r2SCAN run on Ge3Sb4 (space group P31c) finished: lowest Γ-point phonon frequency excluding acoustic modes (imaginary reported as negative) = 25.39 cm⁻¹
PBEsol run on GaSe, sheet, -0.8% uniaxial strain along a shortest lattice vector finished: lowest Γ-point phonon frequency excluding acoustic modes (imaginary reported as negative) = 53.31 cm⁻¹
GFN1-xTB (tight binding) run on scandium gallium nitride (ScGa3N4) (space group Pm-3m, No. 221), +1.5% (110) biaxial strain finished: lowest Γ-point phonon frequency excluding acoustic modes (imaginary reported as negative) = 95.24 cm⁻¹
rigid-ion Morse (force field) run on MgZnO2 (space group P-4m2), +1.2% biaxial strain in the (100) plane finished: lowest Γ-point phonon frequency excluding acoustic modes (imaginary reported as negative) = 191.9 cm⁻¹
PET-OMat-S (machine-learned potential) run on NbAg3S2Te2 (space group Cmm2, No. 35) finished: lowest Γ-point phonon frequency excluding acoustic modes (imaginary reported as negative) = 22.54 cm⁻¹
PBEsol run on Ba2ZrSnO6 (space group Fm-3m) finished: lowest Γ-point phonon frequency excluding acoustic modes (imaginary reported as negative) = 34.80 cm⁻¹
PBEsol+D3(BJ) run on calcium cadmium arsenide (CaCd2As2) (space group P-3m1, No. 164) finished: lowest Γ-point phonon frequency excluding acoustic modes (imaginary reported as negative) = 68.42 cm⁻¹
PET-OMAD-S (machine-learned potential) run on ZnCd6SeTe6 (space group Cm, No. 8) finished: lowest Γ-point phonon frequency excluding acoustic modes (imaginary reported as negative) = 30.67 cm⁻¹
GFN1-xTB (tight binding) run on gallium phosphide (GaP) (space group P63/mmc, No. 194) (remark: doubtful: it relaxed to a cell whose proportions differ from the given one's by over 8%) finished: lowest Γ-point phonon frequency excluding acoustic modes (imaginary reported as negative) = -92.17 cm⁻¹
Stillinger-Weber (force field) run on cadmium mercury telluride (CdHg3Te4) (space group P-4m2, No. 115), under +1.5% shear between [100] and [001] finished: lowest Γ-point phonon frequency excluding acoustic modes (imaginary reported as negative) = 37.23 cm⁻¹
PET-OMAD-S+D3(BJ) (machine-learned potential) run on PbYPI2 (space group P-6m2, No. 187), 2 GPa finished: lowest Γ-point phonon frequency excluding acoustic modes (imaginary reported as negative) = -148.6 cm⁻¹
SevenNet-0+D3(BJ) (machine-learned potential) run on magnesium tin nitride (MgSnN2) (space group R3m, No. 160), uniaxially strained by +3% along [0001] finished: lowest Γ-point phonon frequency excluding acoustic modes (imaginary reported as negative) = 127.8 cm⁻¹
PET-OMat-S (machine-learned potential) run on CdLiAsO4 (space group I-4, No. 82) finished: lowest Γ-point phonon frequency excluding acoustic modes (imaginary reported as negative) = 119.4 cm⁻¹
PBEsol run on ZnGaAl (space group P4mm) finished: lowest Γ-point phonon frequency excluding acoustic modes (imaginary reported as negative) = 22.06 cm⁻¹
PBE run on cesium silver oxide (CsAgO) (space group I4/mmm, No. 139), (001) plane strained biaxially by +2%, remaining dimensions unchanged finished: lowest Γ-point phonon frequency excluding acoustic modes (imaginary reported as negative) = 34.28 cm⁻¹
PET-OMat-S (machine-learned potential) run on Pd4SiGe3 (space group Pm, No. 6) finished: lowest Γ-point phonon frequency excluding acoustic modes (imaginary reported as negative) = 83.90 cm⁻¹